When LaNi4Ge (No. 65) is calculated with DFT (r2SCAN), the nearest neighbours (Ni–Ge) is 2.45 Å and the nearest neighbours (La–Ni) is 2.80 Å.

We ran DFT (r2SCAN) on Y6C2S (No. 12) and found that its nearest neighbours (Y–C) is 2.45 Å and its nearest neighbours (Y–S) is 2.70 Å.

When Cu3In7 (Im-3m) is calculated with DFT (r2SCAN), the nearest neighbours (Cu–In) is 2.75 Å.

When SrPb2MgCl8 (No. 10) is calculated with r2SCAN+rVV10, the nearest neighbours (Mg–Cl) is 2.53 Å, the nearest neighbours (Sr–Cl) is 2.85 Å and the nearest neighbours (Pb–Cl) is 2.87 Å.

When LiPbLaCl6 (P-31c) is calculated with r2SCAN+rVV10, the nearest neighbours (Li–Cl) is 2.58 Å, the nearest neighbours (La–Cl) is 2.79 Å and the nearest neighbours (Pb–Cl) is 2.89 Å.

When Li4CoCl6 (No. 9) is calculated with r2SCAN+U, the nearest neighbours (Co–Cl) is 2.26 Å and the nearest neighbours (Li–Cl) is 2.39 Å.

When Rh3CuZn2 (No. 65) is calculated with DFT (r2SCAN), the nearest neighbours (Rh–Cu) is 2.56 Å and the nearest neighbours (Rh–Zn) is 2.57 Å.

We ran DFT (r2SCAN) on CaMgAuGa (No. 12) and found that its nearest neighbours (Ga–Ga) is 2.68 Å, its nearest neighbours (Au–Ga) is 2.69 Å, its nearest neighbours (Mg–Au) is 2.75 Å and its nearest neighbours (Ca–Au) is 3.01 Å.

We ran DFT (r2SCAN) on TaV2Sn (P4/mmm) and found that its nearest neighbours (Ta–V) is 2.75 Å and its nearest neighbours (V–Sn) is 2.86 Å.

We ran DFT (r2SCAN) on KNp(SO4)2 (No. 2) and found that its nearest neighbours (S–O) is 1.47 Å, its nearest neighbours (Np–O) is 2.45 Å and its nearest neighbours (K–O) is 2.67 Å.

When La5PtSb2 (No. 55) is calculated with r2SCAN+rVV10, the nearest neighbours (La–Pt) is 2.89 Å and the nearest neighbours (La–Sb) is 3.31 Å.

When CrPt6Cu (No. 225) is calculated with DFT (r2SCAN), the nearest neighbours (Cr–Pt) is 2.75 Å and the nearest neighbours (Pt–Cu) is 2.75 Å.

We ran DFT (r2SCAN) on La3MgAg4 (P4/mmm) and found that its nearest neighbours (La–Ag) is 3.14 Å and its nearest neighbours (Mg–Ag) is 3.14 Å.

When K4Np3MoO12 (Im-3m) is calculated with DFT (r2SCAN), the nearest neighbours (Mo–O) is 1.94 Å, the nearest neighbours (Np–O) is 2.11 Å and the nearest neighbours (K–O) is 2.98 Å.

When Cs2NpTe3 (Cmcm) is calculated with r2SCAN+rVV10, the nearest neighbours (Np–Te) is 2.91 Å and the nearest neighbours (Cs–Te) is 3.86 Å.

We ran r2SCAN+rVV10 on Rb2BeMnS4 (No. 70) and found that its nearest neighbours (Be–S) is 2.10 Å, its nearest neighbours (Mn–S) is 2.18 Å and its nearest neighbours (Rb–S) is 3.44 Å.